Crystal & Space group & Functional & Remark & Highest optical phonon frequency at Γ [cm^-1] \\
\hline
Hf3SnO8 & P2 & r²SCAN & without LO-TO splitting & 775 \\